compound; symmetry; method; remark; result; experiment
Ba8Bi4OF2; I4/mmm; r²SCAN and r²SCAN+rVV10; has imaginary modes; "electronic part of the relative permittivity (εel) 8.28; optical index n 2.88; optical anisotropy Δn 0.169; sub-gap reflectivity R 0.234; electronic polarisability 88.6 Å³ per formula unit; ωLO,max 281 1/cm"; -
CaIn2P2; P6_3/mmc; hybrid DFT (HSE06); -; "electronic part of the relative permittivity (εel) 9.73; optical index n 3.12; optical anisotropy Δn 0.104; sub-gap reflectivity R 0.265; electronic polarisability 22.0 Å³ per formula unit"; -
Rb2NaMnF6; I4/mmm; hybrid DFT (HSE06); -; "electronic part of the relative permittivity (εel) 2.15; optical index n 1.47; optical anisotropy Δn 0.033; sub-gap reflectivity R 0.036; electronic polarisability 9.94 Å³ per formula unit"; -
Zn2GeSe4; I-42m; hybrid DFT (HSE06); -; "electronic part of the relative permittivity (εel) 6.31; optical index n 2.51; optical anisotropy Δn 0.058; sub-gap reflectivity R 0.185; electronic polarisability 26.2 Å³ per formula unit"; -
Ba2BiNbO6; R-3; DFT (r2SCAN); -; "electronic part of the relative permittivity (εel) 5.46; optical index n 2.34; optical anisotropy Δn 0.019; sub-gap reflectivity R 0.161; electronic polarisability 22.5 Å³ per formula unit; ωLO,max 646 1/cm"; -
SrV10O15; Cmce; hybrid DFT (HSE06); -; "electronic part of the relative permittivity (εel) 7.02; optical index n 2.65; optical anisotropy Δn 0.773; sub-gap reflectivity R 0.204; electronic polarisability 44.3 Å³ per formula unit"; -
Ba2WF8; C2/m; hybrid DFT (HSE06); -; "electronic part of the relative permittivity (εel) 2.18; optical index n 1.48; optical anisotropy Δn 0.050; sub-gap reflectivity R 0.037; electronic polarisability 13.6 Å³ per formula unit"; -
BaCu2SiSe3S; P1; r²SCAN and r²SCAN+rVV10; -; "electronic part of the relative permittivity (εel) 6.39; ionic dielectric constant 7.10; optical index n 2.53; optical anisotropy Δn 0.412; sub-gap reflectivity R 0.188; electronic polarisability 29.4 Å³ per formula unit"; -
orthorhombic lanthanum yttrium oxide; -; DFT (r2SCAN); -; "electronic part of the relative permittivity (εel) 4.25; ionic dielectric constant 35.6; optical index n 2.06; optical anisotropy Δn 0.062; sub-gap reflectivity R 0.120; electronic polarisability 9.48 Å³ per formula unit"; -
Rb2Al2Si3O10; Fdd2; hybrid DFT (HSE06); -; "electronic part of the relative permittivity (εel) 2.27; optical index n 1.51; optical anisotropy Δn 0.016; sub-gap reflectivity R 0.041; electronic polarisability 18.6 Å³ per formula unit"; -
magnesium orthosilicate; P-3m1; hybrid DFT (HSE06); -; "electronic part of the relative permittivity (εel) 2.66; optical index n 1.63; optical anisotropy Δn 0.023; sub-gap reflectivity R 0.058; electronic polarisability 6.21 Å³ per formula unit"; "Mg2SiO4 (forsterite, Pnma): size of the birefringence = 0.035 (at 589 nm); Mg2SiO4 (olivine): refractive index = 1.651 (at 589 nm, mean index)"
CaMn(PO4)2; P-3; hybrid DFT (HSE06); -; "electronic part of the relative permittivity (εel) 3.78; optical index n 1.94; optical anisotropy Δn 0.040; sub-gap reflectivity R 0.103; electronic polarisability 15.4 Å³ per formula unit"; -